Simulation summary

Calculations on the Cl_i defect in Fe [Im-3m, cubic] (ferromagnetic, most stable site, Cl next to 6 Fe) with RPBE yield a d_min(Cl-Fe) of 2.00 Å and a distance from Cl to the nearest ideal Fe lattice site of 1.43 Å.